Calculated properties

According to PET-OMAD-S (machine-learned potential), ordered Ga0.5Al0.5As0.75Sb0.25 [C2] has a volume of 24.2 Å³/atom.

According to DFT-LDA, Ag2FeSnS4 [Fmm2] has a largest spin moment on one atom of 3.108 μB.